r2SCAN+U predicts that BaWF6 [C2/m] has a density ρ of 5.98 g/cm³.
DFT (r2SCAN) gives SrPt2Ga2 [P4/nmm] (remark: elastically unstable) a density ρ of 10.4 g/cm³.
DFT (r2SCAN) gives Ba2RuIr3O12 [Cm] a density ρ of 7.49 g/cm³.
DFT (r2SCAN) predicts that Ca3Ag(CO3)4 [C2] has a density ρ of 3.08 g/cm³.